| Compound | Space group | Theory | αe | Conduction-band polaron binding energy [meV] | Electron polaron mass [m_0] | Valence-band Fröhlich constant | Binding energy of the hole polaron [meV] | Hole-polaron mass m_pol [m_0] |
|---|---|---|---|---|---|---|---|---|
| Sr2PdO4 | Pbam | r2SCAN meta-GGA | 2.37 | 124 | 2.9 | 2.24 | 117 | 2.7 |